{"formula": "diamond cubic silicon", "sg": "Fd-3m", "case": "selenium–bismuth defect pair (Se(Si)–Bi(Si)), charge 0, spin 1/2, about C3v symmetry, nucleus: Si with 4 Si at 2.36 to 2.37 Å, 5.81 Å from the atom with the most spin, mean of 6 alike", "xc": "r2SCAN on HSE06 geometries", "remark": "probably depends on the cell's size; the isotropic part lacks core polarization", "A_iso(²⁹Si) [MHz]": -19.5, "b(²⁹Si) (A∥ = a + 2b) [MHz]": -0.48}
{"formula": "4H-silicon carbide", "sg": "P63mc", "case": "carbon–magnesium defect pair (C(i)–Mg(Si)), 4H polytype, charge +1, spin 1/2, on the quasi-cubic site of Si, about Cs symmetry, nucleus: Si with 4 C at 1.88 to 1.91 Å, 2.39 Å from the atom with the most spin", "xc": "PBEsol on HSE06 geometries", "remark": "the isotropic part lacks core polarization", "A_iso(²⁹Si) [MHz]": -54.5, "b(²⁹Si) (A∥ = a + 2b) [MHz]": -3.78}